Simulation summary

| Formula | Space group | System | Functional | Remark | Result |
|---|---|---|---|---|---|
| uncovered (111) face of copper | - | Si atom (bonded to 3 H and N, and to 2 Cu of the surface) of intact adsorbed SiH3(NMe2), adsorbate coverage of 1.14 per nm² | r²SCAN ΔSCF on r²SCAN+rVV10 geometries | its lab check passed, but had no case like this | Si 2p3/2 BE (vs. E_F, one-point calibration to experiment) 100.59 eV |
| H_i near the a-La₂O₃/a-HfO₂ interface | - | 1.2 Å from interface 1 in a-La₂O₃, bonded to 1 O for q = +1 and to 3 La for q = -1 | TASK | one site in one model; a metastable level in HSE06; includes a wider rearrangement of the stack; the H stays a proton, with its electrons on the stack's own atoms; not converged with the cell's size; the same calculation in HSE06 missed its lab check | defect level (+1/0) above E_V of a-La₂O₃ 3.60 eV; defect level (0/-1) above E_V of a-La₂O₃ 0.92 eV |
| carbon in place of oxygen plus added hydrogen close to where amorphous Al₂O₃ meets the (001) surface of bixbyite-phase In₂O₃ | - | in bixbyite In₂O₃, 2.5 Å from interface 1 | HISS | one site in one model; the defect moves or rebonds away from this site; an unsure charge correction; the passivant doesn't stay bonded at the defect; includes a wider rearrangement of the stack; its depth differs with its charge; not checked against measurements | passivation reaction energy E_r w.r.t. molecular H₂, with the Fermi level midway between the VBM and CBM of In₂O₃ in the bixbyite structure (negative values exothermic) -2.60 eV |
| amorphous In-Ga-Zn oxide (In:Ga:Zn = 1:1:4) | - | O atom (bonded to 3 Zn; 3.92 Å from the defect) at interstitial H (charge -1; as a hydroxyl; nearest metals Zn at 2.4 Å, Ga at 2.6 Å, Zn at 2.6 Å, Ga at 2.7 Å and Zn at 2.8 Å) | r²SCAN | such values missed their lab check; a learned potential made the glass; the structure isn't a minimum in HSE06; it may ionize in a larger cell; metals trap two of the electrons, and in HSE06 such forms are almost never as stable as charge +1; includes a lasting rearrangement of the glass | ¹⁷O quadrupole coupling constant (C_Q) 4.60 MHz; electric field gradient asymmetry parameter 0.66 |
| alpha-Al2O3 | R-3c | Zn on Al's site next to interstitial H, net spin 0 μB at charge 0 and 1 μB at charge -1, in a metastable form at charge 0 | HISS | one charge is never the lowest (negative U); such values missed their lab check | vertical photoionization energy for electron emission from charge state -1 6.92 eV; E_em^vert (h⁺ capture, initial q = -1) 2.53 eV |
| interstitial H near the SiO₂/Si₀.₇₅Ge₀.₂₅(110) interface, with the Si₀.₇₅Ge₀.₂₅ strained to Si | - | 2.2 Å into the Si0.75Ge0.25 from interface 1, bonded to 2 Si at charge +1, bonded to 1 Si at charge -1, Fermi level at the VBM of Si0.75Ge0.25, against H2 molecules | HISS | one site in one model; not checked against measurements | defect formation energy in charge state +1 0.59 eV; defect formation energy in charge state 0 1.11 eV; defect formation energy in charge state -1 2.09 eV |
| Si diffusion along the coincidence interface of Ir(111) with Si-terminated 3C-SiC(111) | - | 4:3 lattice match, 30° rotation, strains of 1.9% and 1.9% in SiC | r²SCAN | this method missed its lab check; an idealized interface | segregation energy from the Ir lattice interior, most stable bulk site as reference (negative = stable segregation) -0.68 eV |
| bixbyite-phase In₂O₃(111) after hydroxylation, with 3.4 OH/nm² in bridging positions | - | surface In atom (bonded to 5 O, and to F of the adsorbate; 1.4 Å below the adsorbate-free surface's top heavy atom; one of 2 alike) beside reacted MoF6 (split into F5MoO (with O from the slab, on In) and F (on In)), adsorbate coverage of 0.56 per nm² | PBEsol ΔSCF on r²SCAN+rVV10 geometries | its lab check passed, but had no case like this; its calibration, in a metal, may not carry over; other products may be lower | In 3d5/2 core-level binding energy (CLBE, from the surface's pre-adsorption vacuum level, aligned to one measured peak) 448.67 eV |
| CHF₃-adsorbed slab of hydroxylated β-Ga₂O₃(010) with 5.8 terminal OH and 5.8 bridging OH per nm² | - | non-dissociative adsorption, θ = 0.73 nm⁻² | HSE06-D3//r²SCAN+rVV10 | not checked against measurements | adsorption energy (negative if bound) -0.42 eV |
| the reaction Si3H8* → SiH3SiHSiH3* + H* on Si-terminated TaSi2(10-12) precovered with 7.9 CH3O per nm² | - | 1.53 nm² cell | rev-vdW-DF2 | this method missed its lab check on clean surfaces' barriers; the layer has a lower arrangement that the search missed; the surface itself rearranges; counts from the reactant's rearranged layer; the top may be too high, as its layer is in a higher form than the reactant's; the search may have missed a lower arrangement of the layer; may include a further rebuilding of the surface; getting through the layer probably has a higher barrier; only an estimate, as no saddle converged; it binds differently on the clean surface; further bonds break past the saddle | change in apparent activation energy relative to the clean surface, both measured from the gas phase 1.98 eV |
| interstitial O near the interface of orthorhombic Hf0.5Zr0.5O2(100) on amorphous Al2O3 | - | 4.4 Å into the amorphous Al2O3 from interface 1, bonded to 3 Al at charge 0, bonded to 3 Al at charge -2 | HISS | one site in one model; a metastable level in HSE06; the defect moves or rebonds away from this site; a charge may be bound only by the small cell; its depth differs with its charge; the same calculation in HSE06 missed its lab check | E_t − E_V (0/-1, o-Hf₀.₅Zr₀.₅O₂) 3.78 eV |
| OCCHCO* → CHCO* + CO* on Rh(100) | - | - | harmonic transition-state theory on r²SCAN+rVV10//rev-vdW-DF2 | the same calculation in rev-vdW-DF2 missed its lab check on barriers | 200 °C forward rate constant, log10(k/s⁻¹) 10.6; 300 °C forward rate constant, log10(k/s⁻¹) 11.2; 400 °C forward rate constant, log10(k/s⁻¹) 11.5; log10 k_b (s⁻¹ per site, unit coverages) at 300 °C 0.9 |
| B–O bond cleavage in B(OH)₂-OSi(OH)₃ (a borosilicate glass cluster model) by HF₂⁻ in aqueous solution | - | associative attack at 1 molar etchant, with 4 more water molecules included explicitly | ωB97M-V/C-PCM//B3LYP-D4 | this method missed its lab check | ΔG(separated reactants → reactant complex) at 25 °C -0.9 kJ/mol; ΔG‡(TS1) vs. separated reactants (B–F formation + H transfer, 25 °C) 39.2 kJ/mol; free energy of the adduct intermediate relative to the isolated reactants at 25 °C -6.8 kJ/mol; ΔG(separated reactants → TS2) for B–O bond cleavage with transfer of hydrogen at 25 °C 27.9 kJ/mol; ΔG(separated reactants → product complex) at 25 °C 12.3 kJ/mol |
| silver diffusion in the Ru lattice | - | - | GGA-PBEsol | the same calculation in r2SCAN missed its lab check | activation enthalpy of diffusion, including any defect formation enthalpy 5.11 eV |
| CH₂CHNH₂ on Al-terminated NiAl(100) | - | - | detailed balance with unit sticking on optB88-vdW//rev-vdW-DF2 | the same calculation in rev-vdW-DF2 missed its lab check on binding energies | log10 of the thermal desorption rate constant k_des in s⁻¹ at 200 °C -9.0; log10 of the thermal desorption rate constant k_des in s⁻¹ at 300 °C -4.2; log10 of the thermal desorption rate constant k_des in s⁻¹ at 400 °C -0.9 |
| AlN, layered hexagonal, buckling suppressed by constraint, cation-site dopants Ga (8.33%) and Gd (8.33%) | - | relaxed lattice parameters and positions (zero stress), one Al₄₀Ga₄Gd₄N₄₈ SQS, no configurational averaging | DFT-LDA | not checked against measurements | unit-cell dimension a 3.343 Å; c-axis length 4.248 Å |